Simulation summary

We ran DFT (PBEsol) on an Y monomer on Hf(0001) and found that its shortest adatom–Hf bond length at the saddle point of the hop with the lowest activation energy is 2.75 Å, its Δz from the clean surface's topmost atom, at the saddle point of the hop with the lowest activation energy is 2.37 Å and its size of the adatom's Hirshfeld spin moment at the activated state of the easiest hop is 0.00 μB.